Simulation summary

| Compound | Symmetry | Case | Theory | Remark | Isotropic hyperfine parameter a for ²⁷Al [MHz] | Axial part b of the aluminum-27 hyperfine interaction (A∥ = A_iso + 2b) [MHz] |
|---|---|---|---|---|---|---|
| α-Al2O3 | R-3c | Ga on Al's site next to interstitial O, charge -1, spin 1/2, about C1 symmetry, nucleus: Al with 6 O at 1.83 to 2.05 Å, 1.85 Å from the atom with the most spin | PBEsol on HSE06 geometries | this charge is never the stable one; the isotropic part lacks core polarization | -12.5 | 0.78 |
| wurtzite AlN | - | nearest-neighbor O_N–Zr_Al pair, charge +1, spin 1/2, about Cs symmetry, nucleus: Al with 4 N at 1.88 to 1.90 Å, 3.28 Å from the atom with the most spin, mean of 2 alike | PBEsol on HSE06 geometries | the isotropic part lacks core polarization | 3.59 | 0.86 |